Computed values

Task: estimate the B2GP-PLYP-D3(BJ)//ωB97X-D3(BJ) result for the gas-phase reaction e + SbF₃ → SbF₂ + F⁺ + 2e (remark: not checked against measurements).
Answer: thermochemical reaction threshold ΔE(0 K) 22.30 eV

Task: estimate the PBEsol (partly with r²SCAN force constants) + T-matrix and Boltzmann transport result for O at a substitutional site in diamond cubic Si (#227) (q = -1, S = 1/2, O displaced into an interstitial-vacancy-like configuration, without electron-phonon scattering) (remark: the same calculation in r2SCAN missed its lab check on dopants that give free carriers; leaves out scattering by the defect's spin or reorientation; from a small supercell, whose images affect the defect strongly; rough, as an atom is too loosely held to be harmonic; sensitive to a small gap between the defect's levels).
Answer: 300 K lattice thermal conductivity at a defect density of 1E17 cm-3 130 W/(m·K), lattice thermal conductivity (LTC) with 1 × 10^18 defects/cm^3 at T = 300 K 124 W/(m·K), lattice thermal conductivity κl (300 K, 1e19 defects/cm³) 94.4 W/(m·K) and κL at 300 K with 1 × 10²⁰ defects/cm³ 45.8 W/(m·K)

Task: estimate the PBEsol ΔSCF on r²SCAN geometries result for Ga on Si's site next to interstitial H in α-quartz SiO2 (P3221) (charge 0, atom: O with 1 Si at 1.59 Å and 1 Ga at 1.77 Å, 1.8 Å from the defect) (remark: such values missed their lab check).
Answer: change in oxygen 1s binding energy from its perfect-crystal value -1.05 eV

Q: What does r²SCAN on r²SCAN+rVV10 geometries give for one Xe atom in OSG (SiCOH) with a Si-CH₂-Si to Si-O-Si ratio of 1:3 (Si₃₂C₁₆O₄₈H₃₂ cell) (remark: not checked against measurements; the glass is a bond-switching model)?
A: The median percolation barrier for permeation through 5 glass cells, each measured from the free gas is 1.81 eV and the 5-cell median of the bottleneck energy on the easiest diffusion path through the glass, relative to the most stable site is 1.66 eV.

Q: What does scalar-relativistic r²SCAN give for a pair of neutral Kr and Bi atoms in vacuum (lowest state found, a positive value means Bi is the positive end of the dipole)?
A: The electric dipole moment at an internuclear distance of 0.35 Å is -4.38 D, the electric dipole moment at an internuclear distance of 0.4 Å is -2.33 D, the electric dipole moment at an internuclear distance of 0.45 Å is 1.24 D, the electric dipole moment at an internuclear distance of 0.5 Å is 1.72 D, the electric dipole moment at an internuclear distance of 0.6 Å is -0.73 D and the electric dipole moment at an internuclear distance of 0.7 Å is -4.16 D.

Task: estimate the ωB97M-V//ωB97X-D3(BJ) result for the gas-phase dissociative ionization e⁻ + RhCl → Rh⁺ + Cl + 2 e⁻ (remark: not checked against measurements; an atom's spin-orbit lowering may be too small).
Answer: thermochemical reaction threshold ΔE(0 K) 10.84 eV

Q: What does r²SCAN+rVV10 give for a free-standing (001) slab of polar orthorhombic (Pca21) ZrO₂ with 6 cation layers ([001] polar axis, two-sided H₂O adsorption, 3 per side per 27 Å² cell, sides defined by the as-cut polarization) (remark: not checked against measurements; the film left that phase as it relaxed, and what it became depends on the search)?
A: The effective coordination number (ECN) in cation layer 1, counting from the positively polarised face is 6.7, the effective coordination number (ECN) in cation layer 2, counting from the positively polarised face is 6.7, the effective coordination number (ECN) in cation layer 3, counting from the positively polarised face is 6.7, the effective coordination number (ECN) in cation layer 4, counting from the positively polarised face is 6.7, the effective coordination number (ECN) in cation layer 5, counting from the positively polarised face is 6.7 and the effective coordination number (ECN) in cation layer 6, counting from the positively polarised face is 6.7.

Task: estimate the LAK on r²SCAN geometries result for a Ga atom (neighbours O at 1.95, 1.97, 1.97, 1.98, 2.02 and 2.07 Å; nearest metal Ga at 2.84 Å; 3.64 Å from the defect) at an O vacancy (charge +2; the missing O was bonded to 1 In and 2 Ga; nearest metals In at 2.1 Å, Ga at 2.3 Å, Ga at 2.5 Å, Ga at 2.6 Å and Ga at 3.5 Å) in amorphous In-Ga-Zn oxide (In:Ga:Zn = 2:3:1) (remark: such values missed their lab check; a learned potential made the glass; the sign means little, as η is near 1).
Answer: nuclear quadrupole coupling constant C_Q of ⁷¹Ga -6.2 MHz and quadrupolar asymmetry 0.85